Simulation summary

elementary step N2O* → N2* + O* on O-covered Rh(111) with 9.9 preadsorbed O atoms per nm², 1.01 nm² surface supercell by r2SCAN+rVV10//rev-vdW-DF2 (remark: the same calculation in rev-vdW-DF2 missed its lab check on clean surfaces' barriers; the barrier may be far too high, as the path may not begin at the reactant's lowest pose; the layer rearranges into a higher form than its reference, and a lower one may exist; the search may have missed a lower arrangement of the layer; the slab's lower magnetic state isn't used) → activation barrier relative to the adsorbed reactant 1.07 eV, energy of the activated complex relative to the reactant in the gas phase 0.76 eV
the reaction Ru(CH2CHCHCH2)(PhEt)* → Ru(CH2CHCHCH2)* + PhEt* on Ru(0001) precovered with 3.8 NH per nm², 1.59 nm² cell, PhEt: ethylbenzene by optB88-vdW//rev-vdW-DF2 (remark: the same calculation in rev-vdW-DF2 missed its lab check on clean surfaces' barriers; a bond is so stretched that an adsorbate may be little more than its pieces) → activation barrier relative to the adsorbed reactant 0.25 eV
rearrangement cyclo[C(CF3)CHC(CF3)OSiHO]* → SiHOC(CF3)(CHC(CF3)(O))* on Ir (111) by r2SCAN+rVV10//rev-vdW-DF2 (remark: the same calculation in rev-vdW-DF2 missed its lab check) → activation barrier relative to the adsorbed reactant 0.74 eV
reaction SiH3CH3* → CH3* + SiH3* on Si-terminated CoSi2(111) precovered with 2.7 Me-amd per nm², 1.49 nm² cell, Me-amd: N,N'-dimethylacetamidinate by RPBE//rev-vdW-DF2 (remark: the layer rearranges into a lower form than its reference; the layer has a lower arrangement that the search missed; counts from the reactant's rearranged layer; the top may be too high, as its layer is in a higher form than the reactant's; the barrier may be too low, as DFT didn't follow the whole path; the reactant is unbound in this method, so this means little) → activation barrier relative to the adsorbed reactant 2.34 eV
MoO(CH2CHCH2)(ads) → MoO(ads) + CH2CHCH2(ads) on Mo(111) by rev-vdW-DF2 (remark: this method missed its lab check; DFT didn't follow the whole path) → activation barrier relative to the adsorbed reactant 0.59 eV
reaction Hf(CH3)(Cp)* → Hf(Cp)* + CH3* on Si-terminated HfSi(210) (axes b < c < a) by rev-vdW-DF2 (remark: this method missed its lab check) → activation barrier relative to the adsorbed reactant 1.41 eV
the reaction Al(EtCp)(CH3)2* → Al(EtCp)(CH3)* + CH3* on Al/Ni-terminated NiAl(110) by optB88-vdW//rev-vdW-DF2 (remark: the same calculation in rev-vdW-DF2 missed its lab check; an adsorbate's ring lies on the surface, and has nearly left its metal; the top lies below the separated reactants or products) → activation barrier relative to the adsorbed reactant -0.04 eV
the reaction SiH2Cl2* → SiHCl2* + H* on Ni/Si-terminated NiSi(111) precovered with 1.3 iPr-amd per nm², 1.54 nm² cell, iPr-amd: N,N'-diisopropylacetamidinate by r2SCAN+rVV10//rev-vdW-DF2 (remark: the same calculation in rev-vdW-DF2 missed its lab check on clean surfaces' barriers; the saddle is mainly another motion than the bond's breaking) → activation barrier relative to the adsorbed reactant 0.19 eV, reverse barrier referenced to the products adsorbed separately 1.49 eV, energy of the activated complex relative to the reactant in the gas phase -0.36 eV
transformation of surface-bound Hf(NH2)Cl2 into surface-bound Hf(HCl)(NH)Cl on the hafnium/nitrogen-terminated (100) face of HfN by rev-vdW-DF2 (remark: this method missed its lab check; the path's real top is probably higher; only an estimate, as no saddle converged) → activation barrier relative to the adsorbed reactant 2.22 eV
reaction Al(CH3)2Cl* → Al(CH3)Cl* + CH3* on Al/Sc-terminated Al3Sc(111) precovered with 2.5 (MeCp) per nm², 2.03 nm² surface supercell by RPBE//rev-vdW-DF2 (remark: the surface itself rearranges; the layer rearranges into a higher form than its reference, and a lower one may exist; may include a further rebuilding of the surface; the reactant is unbound in this method, so this means little) → activation barrier relative to the adsorbed reactant 0.62 eV
reaction AlCpCl* → Al(Cp)* + Cl* on Al/Cu-terminated θ-CuAl2(101) by optB88-vdW//rev-vdW-DF2 (remark: the same calculation in rev-vdW-DF2 missed its lab check) → activation barrier relative to the adsorbed reactant 0.07 eV
reaction Co(iPr-amd)2* → Co(CH3CH(CH3)NC(CH3)NC(CH3)CH3)(iPr-amd)* + H* on Co/Si-terminated CoSi(100) precovered with 0.6 iPr-amd per nm², 1.56 nm² cell, iPr-amd: N,N'-diisopropylacetamidinate by r2SCAN+rVV10//rev-vdW-DF2 (remark: the same calculation in rev-vdW-DF2 missed its lab check on clean surfaces' barriers; the energy of spin polarization is rev-vdW-DF2's; an adsorbed state may be short-lived; DFT didn't follow the whole path; the slab's lower magnetic state isn't used; may be off by tenths of an eV, from the treatment of spin; may be bound too weakly, as this method favours another spin) → activation barrier relative to the adsorbed reactant 1.58 eV